Computed values

An interstitial nitrogen atom (N_i) in Cd2SeTe2Zn (Cmc21) was studied in r2SCAN+rVV10, where its interstitial nitrogen binding energy equals -3.12 eV, its effective volume of one added nitrogen atom equals 11.9 Å³ and its net spin moment change of the simulation cell after inserting one nitrogen atom equals 1 μ_B.
An interstitial nitrogen atom (N_i) in BaCu10P4 (C2/m) was studied in DFT (PBEsol), where its interstitial nitrogen binding energy equals -1.24 eV, its effective volume of one added nitrogen atom equals 12.5 Å³ and its net spin moment change of the simulation cell after inserting one nitrogen atom equals 0.00 μ_B.
A nitrogen self-interstitial (N_i) in In2NTi2 (R-3m) was studied in r2SCAN meta-GGA, where its interstitial nitrogen binding energy equals 0.02 eV, its effective volume of one added nitrogen atom equals 6.4 Å³ and its net spin moment change of the simulation cell after inserting one nitrogen atom equals 0.00 μ_B.
Interstitial N in Ba2Hf3O8 (C2/m) was studied in r2SCAN meta-GGA (remark: with one O atom pushed out of its site), where its interstitial nitrogen binding energy equals -3.42 eV and its effective volume of one added nitrogen atom equals 6.6 Å³.
Within r2SCAN meta-GGA, an interstitial nitrogen atom (N_i) in AlCTa3 (Cmcm) is found to have an interstitial nitrogen binding energy of 1.18 eV, an effective volume of one added nitrogen atom of 6.8 Å³ and a net spin moment change of the simulation cell after inserting one nitrogen atom of 0.00 μ_B.
An interstitial nitrogen atom (N_i) in GeTa (P213) was studied in r2SCAN meta-GGA, where its interstitial nitrogen binding energy equals -0.64 eV, its effective volume of one added nitrogen atom equals 9.7 Å³ and its net spin moment change of the simulation cell after inserting one nitrogen atom equals 0.00 μ_B.
An interstitial nitrogen atom (N_i) in Ni2Pd (I4/mmm) was studied in r2SCAN meta-GGA, where its interstitial nitrogen binding energy equals -0.81 eV, its effective volume of one added nitrogen atom equals 7.8 Å³ and its net spin moment change of the simulation cell after inserting one nitrogen atom equals -1.37 μ_B.
Within r2SCAN meta-GGA, an interstitial nitrogen atom (N_i) in Ba2Nb5O9 (P4/mmm) is found to have an interstitial nitrogen binding energy of 0.73 eV, an effective volume of one added nitrogen atom of 5.9 Å³ and a net spin moment change of the simulation cell after inserting one nitrogen atom of 0.75 μ_B.
Within r2SCAN meta-GGA, a nitrogen self-interstitial (N_i) in Hf2N2Zr (R-3m) is found to have an interstitial nitrogen binding energy of 3.15 eV, an effective volume of one added nitrogen atom of 0.0 Å³ and a net spin moment change of the simulation cell after inserting one nitrogen atom of 0.00 μ_B.
Interstitial N in Pt3Cu (Cmmm) was studied in r2SCAN meta-GGA, where its interstitial nitrogen binding energy equals -2.63 eV, its effective volume of one added nitrogen atom equals 9.4 Å³ and its net spin moment change of the simulation cell after inserting one nitrogen atom equals 0.00 μ_B.
Interstitial N in HfTi5C4 (C2/m) was studied in r2SCAN meta-GGA, where its interstitial nitrogen binding energy equals 4.59 eV, its effective volume of one added nitrogen atom equals -1.3 Å³ and its net spin moment change of the simulation cell after inserting one nitrogen atom equals 0.00 μ_B.
Interstitial N in Sr2Pd6Ge (C2/m) was studied in r2SCAN meta-GGA, where its interstitial nitrogen binding energy equals -1.20 eV, its effective volume of one added nitrogen atom equals 12.2 Å³ and its net spin moment change of the simulation cell after inserting one nitrogen atom equals 0.00 μ_B.
An interstitial nitrogen atom (N_i) in kotulskite (palladium monotelluride) was studied in r2SCAN meta-GGA, where its interstitial nitrogen binding energy equals -3.01 eV, its effective volume of one added nitrogen atom equals 14.7 Å³ and its net spin moment change of the simulation cell after inserting one nitrogen atom equals 0.00 μ_B.
Within r2SCAN meta-GGA, interstitial N in Ca2NiPtP2 (Pmc21) is found to have an interstitial nitrogen binding energy of -0.77 eV, an effective volume of one added nitrogen atom of 10.4 Å³ and a net spin moment change of the simulation cell after inserting one nitrogen atom of 0.00 μ_B.
Interstitial N in La15Ni8O32 (Cm) was studied in r2SCAN meta-GGA, where its interstitial nitrogen binding energy equals -3.12 eV, its effective volume of one added nitrogen atom equals 17.7 Å³ and its net spin moment change of the simulation cell after inserting one nitrogen atom equals 3 μ_B.
An interstitial nitrogen atom (N_i) in LaNi4Si (Cmmm) was studied in DFT-LDA, where its interstitial nitrogen binding energy equals -0.18 eV, its effective volume of one added nitrogen atom equals 10.4 Å³ and its net spin moment change of the simulation cell after inserting one nitrogen atom equals 0.00 μ_B.
Interstitial N in TaNbC (P3m1) was studied in r2SCAN meta-GGA, where its interstitial nitrogen binding energy equals 1.74 eV, its effective volume of one added nitrogen atom equals 1.9 Å³ and its net spin moment change of the simulation cell after inserting one nitrogen atom equals 0.00 μ_B.
Interstitial N in Hf2AlN MAX phase (P63/mmc) was studied in r2SCAN meta-GGA, where its interstitial nitrogen binding energy equals 1.81 eV, its effective volume of one added nitrogen atom equals 3.6 Å³ and its net spin moment change of the simulation cell after inserting one nitrogen atom equals 0.00 μ_B.
Within r2SCAN+rVV10, an interstitial nitrogen atom (N_i) in Cu3SbTe4 (I-42m) is found to have an interstitial nitrogen binding energy of -2.40 eV, an effective volume of one added nitrogen atom of 5.5 Å³ and a net spin moment change of the simulation cell after inserting one nitrogen atom of 0.00 μ_B.
Interstitial N in TiW3 (Fm-3m) was studied in r2SCAN meta-GGA, where its interstitial nitrogen binding energy equals 1.32 eV, its effective volume of one added nitrogen atom equals 6.6 Å³ and its net spin moment change of the simulation cell after inserting one nitrogen atom equals 0.00 μ_B.
A nitrogen self-interstitial (N_i) in NScZr3 (Pm-3m) was studied in r2SCAN meta-GGA, where its interstitial nitrogen binding energy equals 3.74 eV, its effective volume of one added nitrogen atom equals 2.4 Å³ and its net spin moment change of the simulation cell after inserting one nitrogen atom equals 0.00 μ_B.
Interstitial N in Ca2Zn6Si3 (P-62m) was studied in r2SCAN meta-GGA, where its interstitial nitrogen binding energy equals -0.28 eV, its effective volume of one added nitrogen atom equals 13.2 Å³ and its net spin moment change of the simulation cell after inserting one nitrogen atom equals 0.00 μ_B.
Within r2SCAN meta-GGA, an interstitial nitrogen atom (N_i) in CHfTa (Pnma) is found to have an interstitial nitrogen binding energy of 2.90 eV, an effective volume of one added nitrogen atom of 0.7 Å³ and a net spin moment change of the simulation cell after inserting one nitrogen atom of 0.00 μ_B.
A nitrogen self-interstitial (N_i) in N3YZr2 (I4/mmm) was studied in r2SCAN meta-GGA, where its interstitial nitrogen binding energy equals -1.56 eV, its effective volume of one added nitrogen atom equals 10.4 Å³ and its net spin moment change of the simulation cell after inserting one nitrogen atom equals 0.00 μ_B.
Within r2SCAN+rVV10, an interstitial nitrogen atom (N_i) in CdHgSeTe (R3m) is found to have an interstitial nitrogen binding energy of -3.35 eV and an effective volume of one added nitrogen atom of 8.3 Å³.
An interstitial nitrogen atom (N_i) in La3PbSn6 (Cmmm) was studied in r2SCAN meta-GGA, where its interstitial nitrogen binding energy equals 0.04 eV, its effective volume of one added nitrogen atom equals 11.6 Å³ and its net spin moment change of the simulation cell after inserting one nitrogen atom equals 0.00 μ_B.
An interstitial nitrogen atom (N_i) in Ca2GePt6 (C2/m) was studied in r2SCAN meta-GGA, where its interstitial nitrogen binding energy equals -1.54 eV, its effective volume of one added nitrogen atom equals 10.5 Å³ and its net spin moment change of the simulation cell after inserting one nitrogen atom equals 0.00 μ_B.
Within r2SCAN meta-GGA, a nitrogen self-interstitial (N_i) in GaNSc3 (Pm-3m) is found to have an interstitial nitrogen binding energy of 1.60 eV, an effective volume of one added nitrogen atom of 4.3 Å³ and a net spin moment change of the simulation cell after inserting one nitrogen atom of 0.00 μ_B.
Interstitial N in SrMg4Ga2 (Cmmm) was studied in revTPSS (remark: in a cell of 14 atoms), where its interstitial nitrogen binding energy equals 1.14 eV and its effective volume of one added nitrogen atom equals -7.8 Å³.
Within r2SCAN meta-GGA, an interstitial nitrogen atom (N_i) in RuSi2 (Cmce) is found to have an interstitial nitrogen binding energy of -2.11 eV, an effective volume of one added nitrogen atom of 11.4 Å³ and a net spin moment change of the simulation cell after inserting one nitrogen atom of 1 μ_B.
Within r2SCAN meta-GGA, interstitial N in Y3Zn7Ga4 (C2/m) is found to have an interstitial nitrogen binding energy of 0.53 eV, an effective volume of one added nitrogen atom of 8.1 Å³ and a net spin moment change of the simulation cell after inserting one nitrogen atom of 0.00 μ_B.
Within r2SCAN meta-GGA, an interstitial nitrogen atom (N_i) in ordered Sn0.5Ge0.25Si0.25 (I-42d) (remark: may include the filling of a band) is found to have an interstitial nitrogen binding energy of -1.36 eV.